{"formula": "cubic perovskite PbTiO₃", "xc": "RPBE", "remark": "doubtful", "CBM effective mass [m₀]": 0.67}
{"formula": "ZnIn₂S₄", "sg": "Aem2", "xc": "LAK", "CBM effective mass [m₀]": 0.25}
{"formula": "Cu₂InGaS₄", "sg": "I4̄", "xc": "PBEsol+D3(BJ)+SOC", "remark": "doubtful: the gap is so narrow that the bands may be inverted", "CBM effective mass [m₀]": 0.06}
{"formula": "GaAlP₂", "sg": "P3m1", "xc": "r²SCAN+D3(BJ)", "CBM effective mass [m₀]": 0.35}
{"formula": "GaBN₂", "sg": "P3m1", "xc": "mBJ", "CBM effective mass [m₀]": 0.40}
{"formula": "ZnGeTi₂O₆", "sg": "R3", "xc": "PBEsol+U", "CBM effective mass [m₀]": 1.76}
{"formula": "PbGe4Se3Te2", "sg": "R3m", "case": "+2.4% biaxial strain in the (0001) plane, other dimensions held", "xc": "GGA-PBEsol", "CBM effective mass [m₀]": 0.30}
{"formula": "Cd₃PbS₂Se₂", "sg": "Pm", "xc": "GLLB-SC", "CBM effective mass [m₀]": 0.21}
{"formula": "MgGeO₂", "sg": "P4mm", "case": "under an applied pressure of 1.5 GPa", "xc": "GLLB-SC", "CBM effective mass [m₀]": 0.53}
{"formula": "W₂Se₃Te", "case": "sheet", "xc": "DFT-LDA", "CBM effective mass [m₀]": 0.35}
{"formula": "CuAlW2O8", "sg": "P2", "xc": "DFT-LDA", "CBM effective mass [m₀]": 1.97}
{"formula": "In₂GaAlO₆", "sg": "R3", "xc": "PBE+D2", "CBM effective mass [m₀]": 0.21}
{"formula": "ScAlN2", "sg": "P4/mmm", "case": "+1.6% biaxial strain in the (110) plane", "xc": "WC", "CBM effective mass [m₀]": 0.22}
{"formula": "GaAl₅P₆", "sg": "Cm", "case": "+3% biaxial (100) strain at constant perpendicular cell length", "xc": "GLLB-SC", "CBM effective mass [m₀]": 0.37}
{"formula": "SnO₂", "sg": "Fd3̄m", "xc": "r²SCAN", "CBM effective mass [m₀]": 0.28, "measured": "SnO2 (rutile, P42/mnm): electron mass 0.24 m_e"}
{"formula": "Ba₂HfPbO₆", "sg": "P4/mmm", "xc": "r²SCAN+SOC", "CBM effective mass [m₀]": 0.22}
{"formula": "Zn₃As₂S₂Cl₈", "sg": "C2/m", "xc": "GGA-PBEsol", "CBM effective mass [m₀]": 1.62}
{"formula": "GaTe", "case": "sheet", "xc": "RPBE", "CBM effective mass [m₀]": 0.28}
{"formula": "alpha-BeCl2", "sg": "Ibam", "xc": "GLLB-SC", "CBM effective mass [m₀]": 0.67}
{"formula": "MgHgS₂", "sg": "R3m", "xc": "PBE+D3", "CBM effective mass [m₀]": 0.12}
{"formula": "BaSrZrHfO₆", "sg": "F4̄3m", "xc": "LAK", "CBM effective mass [m₀]": 0.53}
{"formula": "ZrO2", "sg": "P42/nmc", "xc": "revPBE", "CBM effective mass [m₀]": 0.82}
{"formula": "SnCO₄", "sg": "C2/m", "xc": "GGA-PBEsol", "CBM effective mass [m₀]": 0.51}
{"formula": "BaSrZr₂O₆", "sg": "Amm2", "xc": "GGA-PBEsol", "CBM effective mass [m₀]": 0.58}
{"formula": "B₂NP", "sg": "P3m1", "xc": "WC", "CBM effective mass [m₀]": 0.41}
{"formula": "Y2Ga3AlN6", "sg": "Cm", "xc": "AM05", "CBM effective mass [m₀]": 0.29}
{"formula": "ScInSiGeO₇", "sg": "P1", "xc": "GGA-PBEsol", "CBM effective mass [m₀]": 0.43}
{"formula": "Pb₂BiTaO₆", "sg": "Pmm2", "xc": "DFT-LDA", "CBM effective mass [m₀]": 0.51}
{"formula": "WMoO₆", "sg": "Pm", "xc": "rVV10", "remark": "doubtful", "CBM effective mass [m₀]": 0.85}
{"formula": "GaAlB2As4", "sg": "Pmm2", "xc": "DFT-LDA", "CBM effective mass [m₀]": 0.30}
{"formula": "Ti3GeO8", "sg": "P2", "xc": "PBEsol+U", "CBM effective mass [m₀]": 1.37}
{"formula": "SrTi₂GeO₆", "sg": "P4/mmm", "case": "under an applied pressure of 6 GPa", "xc": "mBJ", "remark": "doubtful", "CBM effective mass [m₀]": 0.73}